DFT results

ordered SrTe0.5S0.5 in #194 | r2SCAN+rVV10 | B/G ratio 1.56 | longitudinal sound velocity vL 4.34 km s⁻¹ | transverse wave speed cT 2.55 km s⁻¹ | mean acoustic wave velocity 2.83 km s⁻¹ | Debye temperature 265 K | minimum lattice thermal conductivity 0.52 W m⁻¹ K⁻¹
C2H8Cl2CuN4 in #15 | hybrid DFT (HSE06) | computed minimum direct band gap 3.08 eV
In8As (indium arsenide) in #139 | DFT (r2SCAN) | per-atom electron population of the occupied In(5s) states 1.3 | barycentre of the filled part of the In 5s band referenced to the Fermi energy -4.56 eV | per-atom electron population of the occupied In(5p) states 1.7 | barycentre of the filled part of the In 5p band referenced to the Fermi energy -3.69 eV | per-atom electron population of the occupied As(4s) states 1.8 | barycentre of the filled part of the As 4s band referenced to the Fermi energy -10.28 eV
C9H17NO3 in P-1 | r2SCAN+rVV10 | distance between the nearest hydrogen and oxygen atoms 0.98 Å | distance between the nearest hydrogen and nitrogen atoms 1.03 Å | distance between the nearest carbon and hydrogen atoms 1.09 Å | distance between the nearest carbon and oxygen atoms 1.26 Å
C22H24N2O18 in #2 | r2SCAN+rVV10 | mean C Bader volume 7.5 Å³ | mean H Bader volume 3.1 Å³ | mean O Bader volume 16.8 Å³ | mean N Bader volume 13.3 Å³
intermetallic La4CoRh in #12 | DFT (r2SCAN) | C11 21.5 GPa | C12 17.6 GPa | C13 20.4 GPa | C22 57.1 GPa | C23 37.0 GPa | C33 55.9 GPa
intermetallic La4RuIr2 in #12 | DFT (r2SCAN) | C46 -3.5 GPa
orthorhombic barium plutonate | DFT (r2SCAN) | volumetric mass density 8.47 g/cm3; vs expt.: BaPuO3 (cubic, Pm-3m): density = 8.52 g/cm³
GeO2 in P6322 | hybrid DFT (HSE06) | computed minimum direct band gap 5.46 eV | computed band gap in the presence of spin-orbit coupling 5.35 eV; vs expt.: GeO2 (amorphous): optical gap = 5.6 eV (absorption edge, fused glass); GeO2 (rutile, P42/mnm): band gap = 4.6 eV
Ce2MgGe2 (cerium magnesium germanide) in #127 | DFT (r2SCAN) | magnitude of the Ge quadrupole coupling constant 48.0 MHz | frequency of the uppermost Ge NQR line 7.46 MHz
Na2Ag2US4 (sodium silver uranium sulfide) in #12 | DFT (r2SCAN) | distance between the nearest silver and sulfur atoms 2.49 Å | distance between the nearest uranium and sulfur atoms 2.73 Å | distance between the nearest sodium and sulfur atoms 2.86 Å
intermetallic NbRuGa in #194 | DFT (r2SCAN) | 450 nm reflectance 65 % | 550 nm reflectance 61 % | 633 nm reflectance 59 % | 650 nm reflectance 60 %
LaCu(SO4)2 in #164 | DFT (r2SCAN) | energy separation between the two highest valence bands 0.00 eV
intermetallic CaMg2Pt2 in #139 | DFT (r2SCAN) | per-atom electron population of the occupied Pt(5d) states 9.5 | barycentre of the filled part of the Pt 5d band referenced to the Fermi energy -3.10 eV
Sr3VN3 (strontium vanadium nitride) in #176 | DFT (r2SCAN) | magnitude of the V quadrupole coupling constant 16.2 MHz | frequency of the uppermost V NQR line 3.47 MHz | main component Vzz of the EFG tensor at N 2.80 ×10²¹ V/m² | electric field gradient asymmetry η at the nitrogen nucleus 0.76 | magnitude of the N quadrupole coupling constant 1.38 MHz | frequency of the uppermost N NQR line 1.30 MHz
Zr2O (zirconium oxide) in #162 | DFT (r2SCAN) | ωp 2.54 eV | rms Fermi velocity ⟨v_F²⟩^(1/2) 3.54 ×10⁵ m/s | interconnect figure of merit ρλ 28.3 ×10⁻¹⁶ Ω m² | lowest Drude plasma frequency 1.93 eV | highest plasma frequency ωp in any direction 3.46 eV | product of resistivity and electron mean free path along the most favourable axis 16.6 ×10⁻¹⁶ Ω m²